Compound	Space group	Case	Functional	Remark	Result
monoclinic ordered Ta₁.₂₅Nb₀.₇₅C	Cm	neutral missing Nb atom (v_Nb) (site 1 of 3), 36-atom host supercell	r2SCAN meta-GGA	-	mean radial displacement of the defect's first coordination shell (positive outward) 0.078 angstrom; largest atomic shift in the host crystal 0.096 angstrom
monoclinic Ba₂Bi₃SbO₈	Cm	-	PBEsol+D3	doubtful: it includes the strain energy of another functional's geometry	formation energy from the elements -1.79 eV atom⁻¹